First-principles data

| compound | system | functional | remark | result |
|---|---|---|---|---|
| cubic boron monoarsenide | As on the B site (As_B), net spin 0 μB at charge +2 and 1 μB at charge +1 | DFT-r2SCAN | such values missed their lab check | spectral width of the emission at T = 0 K (e⁻ capture, initial q = +2) 0.11 eV; FWHM at 0 K of the luminescence from hole capture by a centre of charge +1 0.11 eV |
| alpha-aluminium oxide | vanadium substituting for Al, net spin 1 μB at charge +1 and 2 μB at charge 0 | DD-r2SCAN | such values missed their lab check | spectral width of the emission at T = 0 K (e⁻ capture, initial q = +1) 0.83 eV; FWHM at 0 K of the luminescence from hole capture by a centre of charge 0 0.75 eV |